First-principles data

Compound	Space group	System	Theory	Remark	Result
As2Se3	C2/m	interstitial H	DD-RSH-CAM	a lower state may be missing; this method missed its lab check	transition level above valence band (+1/-1) 0.66 eV; transition level below conduction band (+1/-1) 0.28 eV
a-Al2O3 (7.2 OH/nm²)	-	surface O atom (bonded to H and Al, and to W of the adsorbate; level with the adsorbate-free surface's top heavy atom) beside intact adsorbed WOCl4, at a coverage of 0.90/nm²	r2SCAN ΔSCF on r2SCAN+rVV10 geometries	its lab check passed, but had no case like this; one small patch, and a learned potential made the glass; the surface is metastable, as it has a lower form; a bond of the surface opens	core-level O 1s binding energy (from the vacuum level of the adsorbate-free surface, calibrated to one measured line) 537.22 eV; core-level O 1s binding-energy shift (relative to the substrate's own line) 1.19 eV; initial-state part of the O 1s shift (relative to the substrate's own line) 0.75 eV; final-state (screening) part of the O 1s shift (relative to the substrate's own line) 0.44 eV
Si self-diffusion along the Σ9 (221)[1-10] symmetric tilt grain boundary in diamond-cubic Si	-	charge 0	DFT (r2SCAN)	not checked against measurements; not relaxed in its magnetic state	formation energy of the Si vacancy 3.45 eV
one Mg atom on free-standing monolayer h-BN with a six-atom hole (one ring) whose 6 rim atoms each carry one H	-	-	RPBE on r2SCAN+rVV10 geometries	the same calculation in r2SCAN+rVV10 missed its lab check	binding energy (at its deepest site, against the free atom, positive if bound) -0.06 eV; energy relative to the free atom (at the transition state for passing through) 1.93 eV; energy relative to an adatom on the pristine sheet (at its deepest site) 0.01 eV; energy relative to an adatom on the pristine sheet (at the transition state for passing through) 1.87 eV
gas-phase dissociative electron attachment e⁻ + MeOCH2CH2OMe → CH3OCH2CH2OCH2 + H⁻	-	parent molecule: 1,2-dimethoxyethane	ωB97M-V//ωB97X-D3(BJ)	not checked against measurements	thermochemical threshold energy at 0 K 3.30 eV
clean (0001) surface of cobalt	-	reaction [C2H5O]* + MoO2Cl2 → Cl* + [C2H5O]MoO2Cl at a full inhibitor layer of ethanol (bound by EtOH → C2H5O* + ½ H2; 5.4 per nm²), surface cell area 1.47 nm²	r2SCAN+rVV10	not checked against measurements; the separated products may be too high	reaction energy (from the separated reactants to the separated products) -0.21 eV
gaseous Ru(EtCp)Et(CO)	-	name: carbonyl(ethyl)(ethylcyclopentadienyl)ruthenium	ωB97M-V//ωB97X-D3(BJ)	-	change in the cation's energy on relaxing from the neutral's geometry -0.56 eV
a-SiO2 (4.1 OH/nm²)	-	aniline adsorbed, surface cell area 1.45 nm²	r2SCAN+rVV10	one patch of a glass that a learned potential made; the slab has a lower form	change in the cell's dipole moment on adsorption (positive if its positive end points outward) 0.01 e Å; zero-point correction to the adsorption energy 0.05 eV; harmonic entropy of adsorption (250 °C, 1 bar) -176 J/(mol K)
freestanding single layer of puckered GeSe missing two neighboring selenium atoms from one plane	-	-	rev-vdW-DF2	the same atoms are lower as another defect; not checked against measurements	formation energy when neutral (from solid Se) 3.40 eV; formation energy when neutral (Ge-rich) 2.82 eV; formation energy when neutral (Se-rich) 3.40 eV
[RuF5(H2O)]²⁻ dianion in the aqueous phase	-	octahedral, one unpaired electron	ωB97M-V/SMD//B3LYP-D4 with no outer waters	-	lowest Wiberg bond order from Ru to F 0.37; highest Wiberg bond order from Ru to F 0.41; Wiberg bond order from Ru to water 0.26
RP-structured Ba3Ti2O7	-	(001) film at 0% biaxial strain, space group Fmm2, the ideal Ruddlesden-Popper cell's axes a ≤ b	r2SCAN+rVV10	not checked against measurements; functionals disagree on how polar it is; the cell is polar, so this may be a frozen ferroelectric's response	ionic polarization from formal charges 13.1 μC/cm²
NbS3-HP	P21/m	r2SCAN structure, axes b < a < c	hybrid DFT (HSE06)	without dispersion, so weakly bound layers or chains may lie too far apart	mean Fermi velocity 5.96 ×10⁵ m/s